Computed values

r2SCAN+SOC gives NbCa2N3 (C2/c, no. 15) a undoped conductivity over relaxation time (900 K) of 0.00092 ×10¹⁸ per Ω m s.
r2SCAN+U predicts that AlFeLa2O6 (R-3, no. 148) (at 600 K) has a cubic forces at classical thermal displacements percent of harmonic of 18, a four phonon percent of heat carrying phonons scattering of 24 and a tunnelling percent of conductivity of 34.
r2SCAN predicts that alpha-quartz germanium oxide (at 600 K) has a median speed (heat carriers along the best direction) of 2.3 km/s and a median lifetime (heat carriers along the best direction) of 5.2 ps.
r2SCAN+U predicts that AgFeC2O6 (R-3, no. 148) (remark: without LO-TO splitting) has a highest zone-center phonon of 1392 cm-1.
HSE06+SOC gives InSbS (C2/m) a undoped Seebeck coefficient with scattering by density of states (900 K) of -679 μV/K.
r2SCAN predicts that In5CoLa (P4/mmm, no. 123) has a highest phonon frequency of 186 cm-1, a mean phonon frequency of 111 cm-1, a Debye temperature of the mean phonon frequency of 212 K, a widest phonon gap of 0 cm-1, a zero point energy of 20.6 meV/atom and an isochoric specific heat at 298 K of 0.220 J/(g K).
r2SCAN gives SnGd2S5 (Pbam, no. 55) (at 600 K) a lattice thermal conductivity (a) of 1.2 W/(m K), a lattice thermal conductivity (b) of 1.6 W/(m K) and a lattice thermal conductivity (c) of 2.3 W/(m K).
r2SCAN predicts that Na4TiO4 (sodium orthotitanate) (P-1, no. 2) (at 300 K) has a cubic forces at classical thermal displacements percent of harmonic of 18, a four phonon percent of heat carrying phonons scattering of 8 and a tunnelling percent of conductivity of 15.